[r2SCAN] ordered NbAs₀.₅P₀.₅ in Imm2, no. 44, (010)-oriented surface, 6.9 Å slab: workfunction = 4.70 eV
[PBEsol] ZrPdSn in F4̄3m, no. 216, (110)-oriented surface, 6.7 Å slab: workfunction = 4.20 eV